Simulation summary

Compound	Symmetry	Method	Result
In2O9Ra3U	No. 164	hybrid DFT (HSE06)	computed least direct gap 3.17 eV; computed band gap with spin-orbit coupling 2.95 eV; computed least direct gap with spin-orbit coupling 2.99 eV
KSb2Se4	No. 2	r2SCAN+rVV10	mean Bader basin volume (K) 22.5 Å³; mean Bader basin volume (Sb) 24.6 Å³; mean Bader basin volume (Se) 33.1 Å³
HfZr3C2Sb2	P3m1	DFT (r2SCAN)	width of hyperbolic range 0.00 eV; mean interband ε2 from 800 to 2500 nm 29
CaCr6S8	No. 148	DFT (r2SCAN)	computed band gap 0.00 eV
Ba4Mn2O10Pt	No. 64	r2SCAN+U	bulk modulus 106 GPa
Ba3Co4Ge4	No. 217	DFT (r2SCAN)	mean Bader charge (Ba) 1.16 e; mean Bader charge (Co) -0.13 e; mean Bader charge (Ge) -0.74 e
Ta2Co2Pd	P4/mbm	DFT (r2SCAN)	colour CIELAB (L*) 77; colour CIELAB (a*) 2; colour CIELAB (b*) -1; colour CIELAB (C*) 2
Ba2BiO6Pt	No. 225	DFT (r2SCAN)	highest NQR line (O) 2.73 MHz
Sr4Bi4Mn2Nb4O23	C2/m	r2SCAN+U	energy above hull 35 meV/atom; density 6.82 g/cm³; formation energy with spin-orbit coupling -2.524 eV/atom
Au3CaSi	No. 129	DFT (r2SCAN)	unscreened plasma energy of free electrons 5.53 eV; least unscreened plasma energy over polarisations 5.38 eV; lowest plasmon 11.41 eV; plasmonic quality −ε1/ε2 at 633 nm 0.70; sunlight absorbed by an opaque piece 36 %; daylight through a 10 nm film 35 %
OS3Sc8Se4	No. 166	DFT (r2SCAN)	electrons per atom (filled shells, Sc 3d) 1.8; band centre from the Fermi level (filled shells, Sc 3d) -3.07 eV; electrons per atom (filled shells, O 2p) 5.0; band centre from the Fermi level (filled shells, O 2p) -6.33 eV; electrons per atom (filled shells, Se 4p) 4.8; band centre from the Fermi level (filled shells, Se 4p) -4.75 eV
InIrLa2	No. 63	DFT (r2SCAN)	permittivity at 633 nm (ε1) -0.78; permittivity at 633 nm (ε2) 13
Ba3Sr8Ca	P-31m	DFT (r2SCAN)	elastic constant (C11) 19.4 GPa; elastic constant (C12) 10.2 GPa; elastic constant (C13) 3.0 GPa; elastic constant (C33) 28.7 GPa; elastic constant (C44) 5.8 GPa; elastic constant (C15) 0.4 GPa
CaCl6Zr	No. 163	r2SCAN+rVV10	hole mass (in the ab plane) 9.4 m_e; hole mass (along c) 4.9 m_e
NiRhSr2	No. 38	DFT (r2SCAN)	nearest neighbours (Ni–Rh) 2.32 Å; nearest neighbours (Sr–Rh) 3.01 Å; nearest neighbours (Sr–Ni) 3.03 Å
Ca3GaN3	No. 176	DFT (r2SCAN)	electron mass (in the ab plane) 0.24 m_e; electron mass (along c) 0.40 m_e